r2SCAN gives a Zn atom (bonded to 5 O; 3.96 Å from the defect) at interstitial H (charge -1; as H on metal; nearest metals Zn at 1.7 Å, Zn at 2.0 Å, Zn at 2.4 Å, Zn at 2.5 Å and Zn at 2.9 Å) in a-Ga-Zn-O (cation ratio Ga:Zn = 1:5) (remark: not checked against measurements; a learned potential made the glass; usually not the lowest form at this charge; without the cell's charged background, about 0.2 eV higher per unit of positive charge; with the core hole its sign may differ) a Zn 1s XPS binding energy shift (initial-state approximation) referenced to the mean of all Zn sites in the defect-free film of -0.32 eV and an initial-state zinc 1s core-electron binding energy minus that of the same atom without the defect of 0.05 eV.